{"formula": "clean TiN(100) surface", "case": "reaction RuCp2 → C10H9Ru* + H* (by C-H scission, with the H going to the surface's N; RuCp2 = bis(cyclopentadienyl)ruthenium) at a full inhibitor layer of 3-hexyne (bound by hexyne → C6H9* + ½ H2; 2.8 per nm²), at a gas pressure of 10 Pa, in a 1.78 nm² simulation cell", "xc": "transition-state theory on rev-vdW-DF2//r2SCAN+rVV10", "remark": "not checked against measurements; a spectator ligand has slipped on or left its metal; an unconfirmed saddle; its electronic state is in doubt; the product can fall back, so it assumes a further step that takes 1 s; with estimated vibrations", "log10 of the net rate per site in s⁻¹ at 150 °C, for this reaction in the absence of competing ones": -41.7, "log10 of the net rate per site in s⁻¹ at 250 °C, for this reaction in the absence of competing ones": -36.0, "log10 of the net rate per site in s⁻¹ at 350 °C, for this reaction in the absence of competing ones": -32.2}
{"formula": "clean Ru(0001)", "case": "reaction RuO4 → RuO3* + O* at a full inhibitor layer of butanethiol (bound by BuSH → C4H9S* + ½ H2; 5.7 per nm²), at a gas pressure of 10 Pa, in a 1.57 nm² simulation cell", "xc": "transition-state theory on rev-vdW-DF2//r2SCAN+rVV10", "remark": "not checked against measurements; each molecule is taken to wait as the bound ion; from a constrained structure, not a true saddle; the adsorbed precursor is ionized, so this holds only at about one per cell; the inhibitors move aside, over an unknown barrier; the rate leaves out the wait in a deeper state, so may be far too fast; the top may be a constrained point on the way into the layer; with estimated vibrations", "log10 of the net rate per site in s⁻¹ at 150 °C, for this reaction in the absence of competing ones": -7.1, "log10 of the net rate per site in s⁻¹ at 250 °C, for this reaction in the absence of competing ones": -5.6, "log10 of the net rate per site in s⁻¹ at 350 °C, for this reaction in the absence of competing ones": -4.6}
{"formula": "OH-terminated amorphous SiO₂ (4.1 OH nm⁻²)", "case": "reaction [CHO2]* + Mo(CO)6 → [CHO2]Mo(CO)5* + CO at a full inhibitor layer of HCOOH (bound by HCOOH + OH* → CHO2* + H2O; 4.1 per nm²), at a gas pressure of 10 Pa, in a 1.45 nm² simulation cell", "xc": "transition-state theory on rev-vdW-DF2//r2SCAN+rVV10", "remark": "not checked against measurements; from a constrained structure, not a true saddle; one patch of a glass that a learned potential made; the slab has a lower form; with estimated vibrations", "log10 of the net rate per site in s⁻¹ at 150 °C, for this reaction in the absence of competing ones": -11.7, "log10 of the net rate per site in s⁻¹ at 250 °C, for this reaction in the absence of competing ones": -9.4, "log10 of the net rate per site in s⁻¹ at 350 °C, for this reaction in the absence of competing ones": -7.8}
{"formula": "OH-terminated amorphous Al₂O₃ (7.2 OH nm⁻²)", "case": "reaction HfCp(OMe)3 → Hf(C5H5)(OMe)2* + OMe* (HfCp(OMe)3 = (cyclopentadienyl)trimethoxohafnium), at a gas pressure of 10 Pa, in a 1.11 nm² simulation cell", "xc": "transition-state theory on HSE06-D3(BJ)//r2SCAN+rVV10", "remark": "r2SCAN+rVV10 missed its lab check on sticking probabilities; a lower path may exist; crowded by its periodic images; one patch of a glass that a learned potential made; the product can fall back, so it assumes a further step that takes 1 s; the slab has a lower form; with estimated vibrations", "log10 of the net rate per site in s⁻¹ at 150 °C, for this reaction in the absence of competing ones": -3.9, "log10 of the net rate per site in s⁻¹ at 250 °C, for this reaction in the absence of competing ones": -4.1, "log10 of the net rate per site in s⁻¹ at 350 °C, for this reaction in the absence of competing ones": -6.4, "log10 of the net rate per site in s⁻¹ at 450 °C, for this reaction in the absence of competing ones": -8.1}
{"formula": "clean TiSi₂(001) with the C54 structure", "case": "reaction MoCl5 → MoCl4* + Cl* at a full inhibitor layer of acetylacetone (enol) (bound by Hacac → C5H7O2* + H*; 2.6 per nm²), at a gas pressure of 10 Pa, in a 1.57 nm² simulation cell", "xc": "transition-state theory on rev-vdW-DF2//r2SCAN+rVV10", "remark": "not checked against measurements; an unconfirmed saddle; each molecule is taken to wait as the bound ion; its electronic state is in doubt; other bonds change too; the adsorbed precursor is ionized, so this holds only at about one per cell; the inhibitors move aside, over an unknown barrier; the product can fall back, so it assumes a further step that takes 1 s; the slab has a lower form; with estimated vibrations", "log10 of the net rate per site in s⁻¹ at 250 °C, for this reaction in the absence of competing ones": 0.3, "log10 of the net rate per site in s⁻¹ at 400 °C, for this reaction in the absence of competing ones": 0.0, "log10 of the net rate per site in s⁻¹ at 550 °C, for this reaction in the absence of competing ones": -2.0}
{"formula": "clean W(110)", "case": "reaction [CH3S]* + Mo(CO)6 → [CH3S]Mo(CO)5* + CO at a full inhibitor layer of methanethiol (bound by MeSH → CH3S* + ½ H2; 8.1 per nm²), at a gas pressure of 10 Pa, in a 1.48 nm² simulation cell", "xc": "transition-state theory on r2SCAN+rVV10", "remark": "not checked against measurements; a higher saddle may lie on the way; a product has no bond to the surface, and might desorb; from a constrained structure, not a true saddle; with estimated vibrations", "log10 of the net rate per site in s⁻¹ at 150 °C, for this reaction in the absence of competing ones": -32.3, "log10 of the net rate per site in s⁻¹ at 250 °C, for this reaction in the absence of competing ones": -26.7, "log10 of the net rate per site in s⁻¹ at 350 °C, for this reaction in the absence of competing ones": -22.8}
{"formula": "OH-terminated amorphous HfO₂ (6.7 OH nm⁻²)", "case": "reaction O-[C3H9Si]* + HfCp(NMe2)3 → O-Hf(C5H5)(NMe2)2* + [C3H9Si]NMe2 (HfCp(NMe2)3 = (cyclopentadienyl)tris(dimethylamido)hafnium) at a full inhibitor layer of (dimethylamino)trimethylsilane (bound by SiMe3(NMe2) + H* → SiC3H9* + C2H7N; 2.5 per nm²), less one molecule per cell,, at a gas pressure of 10 Pa, in a 1.19 nm² simulation cell", "xc": "transition-state theory on optB88-vdW//r2SCAN+rVV10", "remark": "not checked against measurements; from a constrained structure, not a true saddle; one patch of a glass that a learned potential made; other bonds change too; the true top may be higher; with estimated vibrations", "log10 of the net rate per site in s⁻¹ at 150 °C, for this reaction in the absence of competing ones": -14.7, "log10 of the net rate per site in s⁻¹ at 250 °C, for this reaction in the absence of competing ones": -12.4, "log10 of the net rate per site in s⁻¹ at 350 °C, for this reaction in the absence of competing ones": -11.2}
{"formula": "clean Cu(111)", "case": "reaction [C6H13S]* + Ru(EtCp)2 → EtCp* + [C6H13S]Ru(EtCp) (Ru(EtCp)2 = bis(ethylcyclopentadienyl)ruthenium) at a full inhibitor layer of hexanethiol (bound by HexSH → C6H13S* + ½ H2; 6.1 per nm²), less one molecule per cell,, at a gas pressure of 10 Pa, in a 1.48 nm² simulation cell", "xc": "transition-state theory on optB88-vdW//r2SCAN+rVV10", "remark": "not checked against measurements; a lower path may exist; an inhibitor lifts off the surface, over an unknown barrier; from a constrained structure, not a true saddle; the final products' energy is unknown; with estimated vibrations", "log10 of the net rate per site in s⁻¹ at 150 °C, for this reaction in the absence of competing ones": -65.4, "log10 of the net rate per site in s⁻¹ at 250 °C, for this reaction in the absence of competing ones": -53.0, "log10 of the net rate per site in s⁻¹ at 350 °C, for this reaction in the absence of competing ones": -44.6}
{"formula": "bare Mo(110)", "case": "reaction MoCp2H2 → C10H11Mo* + H* (by C-H scission; MoCp2H2 = bis(cyclopentadienyl)dihydridomolybdenum) at a full inhibitor layer of acetic acid (bound by AcOH → C2H3O* + O* + ½ H2; 3.9 per nm²), less one molecule per cell,, 1.54 nm² cell, gas at 10 Pa", "xc": "transition-state theory on optB88-vdW//r2SCAN+rVV10", "remark": "not checked against measurements; a spectator ligand has slipped on or left its metal; no path to this product was searched; the inhibitors move aside, over an unknown barrier; with estimated vibrations", "log10 of the net rate per site in s⁻¹ at 150 °C, for this reaction in the absence of competing ones": -7.0, "log10 of the net rate per site in s⁻¹ at 250 °C, for this reaction in the absence of competing ones": -3.9, "log10 of the net rate per site in s⁻¹ at 350 °C, for this reaction in the absence of competing ones": -3.4}
{"formula": "hydroxylated ZrO₂(1̄11) in the monoclinic phase, with 4.5 bridging OH/nm²", "case": "reaction O-H* + Ru(EtCp)2 → O-Ru(EtCp)* + EtCpH (Ru(EtCp)2 = bis(ethylcyclopentadienyl)ruthenium) at a full inhibitor layer of butanal (bound by butanal + H* → C4H9O*; 3.0 per nm²), at a gas pressure of 10 Pa, in a 1.33 nm² simulation cell", "xc": "transition-state theory on r2SCAN+rVV10", "remark": "not checked against measurements; from a constrained structure, not a true saddle; the final products' energy is unknown; with estimated vibrations", "log10 of the net rate per site in s⁻¹ at 150 °C, for this reaction in the absence of competing ones": -40.3, "log10 of the net rate per site in s⁻¹ at 250 °C, for this reaction in the absence of competing ones": -32.9, "log10 of the net rate per site in s⁻¹ at 350 °C, for this reaction in the absence of competing ones": -27.9}
{"formula": "Cu₂O(100) with 5.6 bridging OH/nm² (model of native copper oxide)", "case": "reaction O-H* + Ru(EtCp)(dmpd) → O-Ru(dmpd)* + EtCpH (Ru(EtCp)(dmpd) = (2,4-dimethylpentadienyl)(ethylcyclopentadienyl)ruthenium), at a gas pressure of 10 Pa, in a 1.43 nm² simulation cell", "xc": "transition-state theory on rev-vdW-DF2//r2SCAN+rVV10", "remark": "this method missed its lab check on sticking probabilities; a higher saddle may lie on the way; an upper limit; crowded by its periodic images; with estimated vibrations", "log10 of the net rate per site in s⁻¹ at 150 °C, for this reaction in the absence of competing ones": -13.8, "log10 of the net rate per site in s⁻¹ at 250 °C, for this reaction in the absence of competing ones": -11.4, "log10 of the net rate per site in s⁻¹ at 350 °C, for this reaction in the absence of competing ones": -9.8, "log10 of the net rate per site in s⁻¹ at 450 °C, for this reaction in the absence of competing ones": -8.7}
{"formula": "amorphous Si3N4 with 4.3 NH2 and 4.3 NH per nm²", "case": "reaction Mo(C6H6)2 → Mo(C6H6)* + C6H6, 1.16 nm² cell, gas at 10 Pa", "xc": "transition-state theory on optB88-vdW//r2SCAN+rVV10", "remark": "r2SCAN+rVV10 missed its lab check on sticking probabilities; a lower path may exist; a structure isn't fully relaxed; its edge-sharing tetrahedra may be unusually reactive; one patch of a glass that a learned potential made; the saddle may be that of another motion; the slab has a lower form", "log10 of the net rate per site in s⁻¹ at 150 °C, for this reaction in the absence of competing ones": -13.3, "log10 of the net rate per site in s⁻¹ at 250 °C, for this reaction in the absence of competing ones": -10.9, "log10 of the net rate per site in s⁻¹ at 350 °C, for this reaction in the absence of competing ones": -9.1, "log10 of the net rate per site in s⁻¹ at 450 °C, for this reaction in the absence of competing ones": -7.9}
{"formula": "bare Pt(111)", "case": "reaction MoO2Cl2 → MoO2Cl* + Cl* at a full inhibitor layer of 3-hexyne (bound by hexyne → C6H9* + ½ H2; 3.0 per nm²), less one molecule per cell,, 1.67 nm² cell, gas at 10 Pa", "xc": "transition-state theory on optB88-vdW//r2SCAN+rVV10", "remark": "not checked against measurements; from a constrained structure, not a true saddle; the product can fall back, so it assumes a further step that takes 1 s; with estimated vibrations", "log10 of the net rate per site in s⁻¹ at 250 °C, for this reaction in the absence of competing ones": -2.2, "log10 of the net rate per site in s⁻¹ at 400 °C, for this reaction in the absence of competing ones": -4.6, "log10 of the net rate per site in s⁻¹ at 550 °C, for this reaction in the absence of competing ones": -6.1}
{"formula": "bare NiSi(010) slab cut from the Pnma cell with b as its shortest edge", "case": "reaction H2 → H* + H*, at a gas pressure of 10 Pa, in a 1.13 nm² simulation cell", "xc": "transition-state theory on r2SCAN+rVV10", "remark": "this method missed its lab check on barriers; assumes that the H is carried off; the slab has a lower form", "log10 of the net rate per site in s⁻¹ at 150 °C, for this reaction in the absence of competing ones": 1.7, "log10 of the net rate per site in s⁻¹ at 250 °C, for this reaction in the absence of competing ones": 1.9, "log10 of the net rate per site in s⁻¹ at 350 °C, for this reaction in the absence of competing ones": 2.1, "log10 of the net rate per site in s⁻¹ at 450 °C, for this reaction in the absence of competing ones": 2.2}
{"formula": "Si(110), with one H on each top Si atom", "case": "reaction aniline → NHPh* + H* (by N-H scission, opening one of the surface's Si-Si bonds), 1.25 nm² cell, gas at 10 Pa", "xc": "transition-state theory on HSE06-D3(BJ)//r2SCAN+rVV10", "remark": "r2SCAN+rVV10 missed its lab check on sticking probabilities; the product can fall back, so it assumes a further step that takes 1 s", "log10 of the net rate per site in s⁻¹ at 150 °C, for this reaction in the absence of competing ones": -12.8, "log10 of the net rate per site in s⁻¹ at 250 °C, for this reaction in the absence of competing ones": -12.6, "log10 of the net rate per site in s⁻¹ at 350 °C, for this reaction in the absence of competing ones": -12.7, "log10 of the net rate per site in s⁻¹ at 450 °C, for this reaction in the absence of competing ones": -12.8}
{"formula": "OH-terminated amorphous TiO₂ (4.1 OH nm⁻²)", "case": "reaction Ru(tmm)(CO)3 → Ru(tmm)(CO)2* + CO (Ru(tmm)(CO)3 = tricarbonyl(trimethylenemethane)ruthenium) at a full inhibitor layer of butanethiol (bound by BuSH + OH* → C4H9S* + H2O; 2.7 per nm²), less one molecule per cell,, at a gas pressure of 10 Pa, in a 1.46 nm² simulation cell", "xc": "transition-state theory on HSE06-D3(BJ)//r2SCAN+rVV10", "remark": "not checked against measurements; from a constrained structure, not a true saddle; one patch of a glass that a learned potential made; with estimated vibrations", "log10 of the net rate per site in s⁻¹ at 150 °C, for this reaction in the absence of competing ones": -16.4, "log10 of the net rate per site in s⁻¹ at 250 °C, for this reaction in the absence of competing ones": -13.4, "log10 of the net rate per site in s⁻¹ at 350 °C, for this reaction in the absence of competing ones": -11.4}
{"formula": "OH-terminated amorphous Ta₂O₅ (4.7 OH nm⁻²)", "case": "reaction [C5H7O2]* + MoCl5 → Cl* + [C5H7O2]MoCl4* at a full inhibitor layer of acetylacetone (enol) (bound by Hacac + OH* → C5H7O2* + H2O; 3.1 per nm²), less one molecule per cell,, at a gas pressure of 10 Pa, in a 1.27 nm² simulation cell", "xc": "transition-state theory on rev-vdW-DF2//r2SCAN+rVV10", "remark": "not checked against measurements; in the adsorbed product the ligand only bridges to the surface; one patch of a glass that a learned potential made; the product can fall back, so it assumes a further step that takes 1 s; the slab has a lower form; with estimated vibrations", "log10 of the net rate per site in s⁻¹ at 250 °C, for this reaction in the absence of competing ones": -6.9, "log10 of the net rate per site in s⁻¹ at 400 °C, for this reaction in the absence of competing ones": -8.3, "log10 of the net rate per site in s⁻¹ at 550 °C, for this reaction in the absence of competing ones": -9.1}
{"formula": "amorphous MoO3 with 4.1 OH per nm² (a model of molybdenum's native oxide)", "case": "reaction O-H* + MoO2Cl2 → O-MoOCl2(OH)*, 1.46 nm² cell, gas at 10 Pa", "xc": "transition-state theory on HSE06-D3(BJ)//r2SCAN+rVV10", "remark": "r2SCAN+rVV10 missed its lab check on sticking probabilities; an approximate top, which may be no true saddle; one patch of a glass that a learned potential made; the product can fall back, so it assumes a further step that takes 1 s; with estimated vibrations", "log10 of the net rate per site in s⁻¹ at 150 °C, for this reaction in the absence of competing ones": -16.1, "log10 of the net rate per site in s⁻¹ at 250 °C, for this reaction in the absence of competing ones": -15.6, "log10 of the net rate per site in s⁻¹ at 350 °C, for this reaction in the absence of competing ones": -15.3, "log10 of the net rate per site in s⁻¹ at 450 °C, for this reaction in the absence of competing ones": -15.0}
{"formula": "amorphous Si2N2O with 1.7 NH2, 3.4 OH and 3.4 NH per nm²", "case": "reaction Ru(tmm)(CO)3 → RuC7H6O3* (in which the surface's Si-N bond parts; Ru(tmm)(CO)3 = tricarbonyl(trimethylenemethane)ruthenium), 1.18 nm² cell, gas at 10 Pa", "xc": "transition-state theory on HSE06-D3(BJ)//r2SCAN+rVV10", "remark": "r2SCAN+rVV10 missed its lab check on sticking probabilities; its edge-sharing tetrahedra may be unusually reactive; one patch of a glass that a learned potential made; the slab has a lower form; with estimated vibrations", "log10 of the net rate per site in s⁻¹ at 150 °C, for this reaction in the absence of competing ones": -18.5, "log10 of the net rate per site in s⁻¹ at 250 °C, for this reaction in the absence of competing ones": -15.1, "log10 of the net rate per site in s⁻¹ at 350 °C, for this reaction in the absence of competing ones": -12.8, "log10 of the net rate per site in s⁻¹ at 450 °C, for this reaction in the absence of competing ones": -11.1}
{"formula": "AlN(0001), with NH2 on three in four of the top Al atoms and NH3 on the rest", "case": "reaction N-H* + Ru(EtCp)(NC4H4) → N-Ru(NC4H4)* + EtCpH (Ru(EtCp)(NC4H4) = (ethylcyclopentadienyl)(pyrrolyl)ruthenium), 1.00 nm² cell, gas at 10 Pa", "xc": "transition-state theory on optB88-vdW//r2SCAN+rVV10", "remark": "r2SCAN+rVV10 missed its lab check on sticking probabilities; a higher saddle may lie on the way; a lower path may exist; a structure isn't fully relaxed; crowded by its periodic images; the polar slab has an unscreened field; with estimated vibrations", "log10 of the net rate per site in s⁻¹ at 150 °C, for this reaction in the absence of competing ones": -18.4, "log10 of the net rate per site in s⁻¹ at 250 °C, for this reaction in the absence of competing ones": -14.9, "log10 of the net rate per site in s⁻¹ at 350 °C, for this reaction in the absence of competing ones": -12.5, "log10 of the net rate per site in s⁻¹ at 450 °C, for this reaction in the absence of competing ones": -10.9}